First-principles data

| compound | space group | system | theory | remark | result |
|---|---|---|---|---|---|
| hexagonal WMo3Ru4 | P-6m2 | (11-20) slab, 4.1 Å thick film | HSE06 hybrid DFT | - | density of states within about 0.2 eV of the Fermi level 0.651 states/eV per atom |
| orthorhombic MgYAl4 | Immm | (100) slab, 6.7 Å thick film | r2SCAN meta-GGA | doubtful | density of states within about 0.2 eV of the Fermi level 0.433 states/eV per atom |
| Zr3Ti2TaN6 | C2/m | (010) surface, 4.7 Å film | r2SCAN+SOC | - | density of states within about 0.2 eV of the Fermi level 0.547 states/eV per atom |
| monoclinic TiHfTaSe6 | Cm | - | TASK | - | density of states within about 0.2 eV of the Fermi level 0.369 states/eV per atom |
| tetragonal CaRh2Ge2 | I4/mmm | - | DFT-LDA | - | density of states within about 0.2 eV of the Fermi level 0.323 states/eV per atom |
| tetragonal Ni5AlSe2 | I4/mmm | two-dimensional structure, 3 monolayers | vdW-DF3-opt1 | - | density of states within about 0.2 eV of the Fermi level 0.488 states/eV per atom |
| Mg4GaSn | - | thin (101)-oriented layer, around 11 Å thick, {111} surface in the parent cubic setting, substitutional Al on the outermost Mg sites | HSE06 hybrid DFT | doubtful | density of states within about 0.2 eV of the Fermi level 0.325 states/eV per atom |
| platinum monoboride (PtB) | - | thin (100)-oriented layer, approximately 8 Å thick | r2SCAN meta-GGA | - | density of states within about 0.2 eV of the Fermi level 0.438 states/eV per atom |
| orthorhombic BaNi2Si | Pmmn | (100) slab, 10.0 Å thick film | r2SCAN meta-GGA | - | density of states within about 0.2 eV of the Fermi level 0.570 states/eV per atom |
| rhombohedral MgLaPdAg | R3m | (11-20) slab, 9.3 Å thick film | optB88-vdW | - | density of states within about 0.2 eV of the Fermi level 0.632 states/eV per atom |
| CoIn2 | I4/mcm | (101) surface, 10.5 Å film | DFT (PBEsol) | doubtful | density of states within about 0.2 eV of the Fermi level 0.693 states/eV per atom |
| TiPd3Zn2 | P4/mmm | (110) surface, 8.1 Å film | r2SCAN meta-GGA | - | density of states within about 0.2 eV of the Fermi level 0.553 states/eV per atom; spin polarisation near the Fermi level 10.04 %; largest spin moment on one atom 1.044 μB |
| orthorhombic Y6Rh5Cu | Cmmm | (010) slab, 7.2 Å thick film | HSE06 hybrid DFT | doubtful | density of states within about 0.2 eV of the Fermi level 0.530 states/eV per atom |
| K4PdAs2 | R-3m | (0001) surface, 9.2 Å film | BLYP | - | density of states within about 0.2 eV of the Fermi level 0.786 states/eV per atom |
| orthorhombic WMo | Amm2 | (010) slab, 8.9 Å thick film | AM05 | doubtful | density of states within about 0.2 eV of the Fermi level 0.879 states/eV per atom |
| monoclinic Ir2Co | C2/m | - | r2SCAN meta-GGA | - | density of states within about 0.2 eV of the Fermi level 0.961 states/eV per atom; spin polarisation near the Fermi level -1.64 %; largest spin moment on one atom 2.046 μB |
| Pd2CuSn4 | R-3m | - | DFT (PBEsol) | - | density of states within about 0.2 eV of the Fermi level 0.366 states/eV per atom |
| tetragonal V2MoAu | P4/mmm | - | HSE06 hybrid DFT | - | density of states within about 0.2 eV of the Fermi level 0.813 states/eV per atom; mean Fermi velocity 3.455 10⁵ m/s |
| hexagonal Hf6ZrTi2 | P6/mmm | - | HSEsol | - | density of states within about 0.2 eV of the Fermi level 0.566 states/eV per atom |
| Sc3SiN | - | thin (100)-oriented layer, thickness ≈ 9 Å, indices referred to the ordered cell | r2SCAN meta-GGA | - | density of states within about 0.2 eV of the Fermi level 0.843 states/eV per atom |
| Pd6Ge2Sb | P-62m | - | optB88-vdW | - | density of states within about 0.2 eV of the Fermi level 0.158 states/eV per atom |
| tetragonal HfZrAg2 | P4mm | - | WC | - | density of states within about 0.2 eV of the Fermi level 0.552 states/eV per atom; mean Fermi velocity 4.692 10⁵ m/s |
| V7W6 | R-3m | (10-11) surface, 12.6 Å film | HSE06 hybrid DFT | - | density of states within about 0.2 eV of the Fermi level 0.583 states/eV per atom |
| CrB-type YSi | Cmcm | (001) surface, 22.8 Å film | v2-sregTM | - | density of states within about 0.2 eV of the Fermi level 0.556 states/eV per atom |
| tetragonal Y5Cu4Ga | P4/mmm | (110) slab, 9.7 Å thick film | HSE12s | - | density of states within about 0.2 eV of the Fermi level 0.705 states/eV per atom |
| tetragonal SrMnIrP2 | I-4m2 | (100) slab, 3.9 Å thick film | r2SCAN+SOC | - | density of states within about 0.2 eV of the Fermi level 0.409 states/eV per atom; largest spin moment on one atom 3.725 μB; largest orbital moment on one atom, in size 0.045 μB |
| orthorhombic NbNiGe | Pnma | (010) slab, 3.7 Å thick film | DFT (PBEsol) | - | density of states within about 0.2 eV of the Fermi level 1.131 states/eV per atom |
| PdSn4 | P4/nbm | (101) surface, 8.5 Å film | HSE06 hybrid DFT | - | density of states within about 0.2 eV of the Fermi level 0.287 states/eV per atom |
| Co2Ni3Al2 | C2/m | (100) surface, 7.5 Å film | DFT (PBEsol) | - | density of states within about 0.2 eV of the Fermi level 1.094 states/eV per atom; spin polarisation near the Fermi level -53.41 %; largest spin moment on one atom 1.561 μB |
| PtSn2V2Se10 | Cm | sheet, 1 layer | rVV10 | not the ground state; doubtful | density of states within about 0.2 eV of the Fermi level 0.375 states/eV per atom; spin polarisation near the Fermi level 22.22 %; largest spin moment on one atom 1.144 μB |
| orthorhombic molybdenum hemicarbide (Mo2C) | Pnnm | (010) slab, 5.2 Å thick film | DFT (PBEsol) | - | density of states within about 0.2 eV of the Fermi level 0.891 states/eV per atom |
| VNiGe | P21/m | (001) surface, 13.4 Å film | N12 | - | density of states within about 0.2 eV of the Fermi level 0.840 states/eV per atom |